{"formula": "BaCdBi2", "sg": "I4/mmm", "case": "(114) surface", "xc": "DFT (r2SCAN)", "work function φ [eV]": 3.47}
{"formula": "CoBe", "sg": "Pm-3m", "case": "(310) surface", "xc": "DFT (r2SCAN)", "work function φ [eV]": 4.34}
{"formula": "Ba₂PdSn₆(213̄0) slab", "sg": "P3̄m1, no. 164", "xc": "DFT (r2SCAN)", "work function φ [eV]": 3.29}
{"formula": "FeB-type TiSi", "sg": "Pnma", "case": "(001) surface", "xc": "DFT (r2SCAN)", "work function φ [eV]": 3.95}
{"formula": "HfTe₄(210) slab", "sg": "P4/mcc, no. 124", "xc": "r²SCAN+rVV10", "work function φ [eV]": 4.62}
{"formula": "ZrIn(101) slab", "sg": "P4/mmm, no. 123", "xc": "DFT (r2SCAN)", "work function φ [eV]": 4.16}
{"formula": "MgPd₅Te(112) slab", "sg": "P4/mmm, no. 123", "xc": "DFT (PBEsol)", "work function φ [eV]": 4.70}
{"formula": "ScPtGe(201) slab", "sg": "Pnma, no. 62", "xc": "DFT (r2SCAN)", "work function φ [eV]": 3.85}
{"formula": "Ca₂Zn₂Si₃(041) slab", "sg": "Cmcm, no. 63", "xc": "DFT (r2SCAN)", "work function φ [eV]": 3.10}
{"formula": "HfTi₄Bi₄(310) slab", "sg": "I4/m, no. 87", "xc": "DFT (PBEsol)", "work function φ [eV]": 4.15}
{"formula": "MnFe₄Ga(111̄) slab", "sg": "P1̄, no. 2", "xc": "DFT (r2SCAN)", "work function φ [eV]": 4.15}
{"formula": "Sc₆Fe₂Tl(100) slab", "sg": "Immm, no. 71", "xc": "DFT (r2SCAN)", "work function φ [eV]": 2.92}